Simulation summary

[GGA-PBE] monoclinic ordered In₀.₅Ga₀.₅As in Cm, monoclinic: energy difference ΔE with respect to the Cm arrangement having 61% dissimilar-atom pairs = 10.45 meV/atom
[GGA-PBEsol] monoclinic ordered Cd₀.₅Zn₀.₅O in Cm, monoclinic, Cm order with 44% unlike pairs: energy difference ΔE with respect to the Cm arrangement having 61% dissimilar-atom pairs = 23.05 meV/atom